compound	symmetry	method	result
AuZn6Zr2	#164	r2SCAN meta-GGA	average Zr Bader charge 1.40 e; average Au Bader charge -1.19 e; average Zn Bader charge -0.27 e
La5O24Y11	#1	r²SCAN with spin–orbit coupling	hole-band spin splitting 13 meV; valence-band spin-splitting strength αv 0.11 eV Å; conduction-electron spin splitting 0.00 meV
As2MgPd5Y	#123	r2SCAN meta-GGA	11 component of the elastic stiffness tensor in Voigt notation 190 GPa; 12 component of the elastic stiffness tensor in Voigt notation 66.7 GPa; 13 component of the elastic stiffness tensor in Voigt notation 122 GPa; 33 component of the elastic stiffness tensor in Voigt notation 174 GPa; 44 component of the elastic stiffness tensor in Voigt notation 35.0 GPa; 66 component of the elastic stiffness tensor in Voigt notation 33.1 GPa
Rb2Np2O7	Imma	r²SCAN+U	net magnetization 0.0 μ_B/atom